Simulation summary

The band of the symmetric C-H stretch of CH3 bonded to Si (mixed with the symmetric C-H stretch of CH3 bonded to Ga; one mode per cell) at the reacting site after the step Ga(CH3)3(g) → Ga(CH3)2* + CH3* (at two bonded surface atoms (bare Si and bare Si)) on (110)-oriented silicon with hydrogen surface termination outside the reaction site (computational cell 1.3 nm² in area) was studied in rev-vdW-DF2 (remark: the product may have lower forms), where its harmonic wavenumber equals 2926 cm-1. The band of the O-H stretch of hydrogen-bonded OH bonded to Si (the highest in wavenumber of 3 such; one mode per cell) at the reacting site after the step O-H* + SiMe3(OMe) → O-SiMe2(OMe)* + CH4 on amorphous SiO2 with a surface OH density of 4.1 nm⁻² (computational cell 1.5 nm² in area) was studied in r²SCAN+rVV10 (remark: such values missed their lab check in r2SCAN+rVV10; one small patch, and a learned potential made the glass; the product may have lower forms), where its harmonic wavenumber equals 3476 cm-1 and its harmonic wavenumber with D in place of H equals 2531 cm-1.